Computed values

At the DFT-PBE level, the point defect V_{Ta} (q = 0) in TaMoS2Se2 (P-6m2) (under -3% of biaxial strain in the (0001) plane (on the ordered crystal's own axes), 24-atom cell, from the pure elements) (remark: doubtful: it includes the strain energy of another functional's geometry) shows a defect formation energy of 2.57 eV. At the MACE-MPA-0+D3(BJ) (machine-learned potential) level, Cd4TeS3 (P-43m) shows a volume per atom of 27.5 Å3/atom. According to GLLB-SC, HfTiN2Cl2 (Pmm2) (remark: doubtful) has a hole effective mass mh* harmonically averaged over directions of 0.539 m₀. According to DFT-PBE, KNa3Te2 (P-4m2) has a volume per atom of 36.3 Å3/atom. At the DFT-PBEsol level, ScInGa2O6 (R3) shows a GH of 78.51 GPa, a VRH Young's modulus of 207.6 GPa, a C11 of 328.0 GPa, a C12 of 164.2 GPa, a C13 of 124.5 GPa and a C33 of 283.7 GPa. At the DFT-PBEsol level, the (11-20) face of Mg3P2 (P-3m1) (12.4 Å film) shows a theoretical bandgap energy of 0.92 eV. Measurements on bulk Mg3P2 (Ia-3) find a band gap of 1.6 eV (approximate value). At the DFT-PBEsol level, Li2MgTl (Fm-3m) shows an enthalpy of formation of -0.23 eV atom⁻¹. According to DFT-PBE, the point defect V_{La} (q = 0) (site 2 of 2) in La3Al11 (C2/m) (28-atom cell) has an electronic density of states near the Fermi level (within about 0.4 eV) of 0.376 states/eV per atom.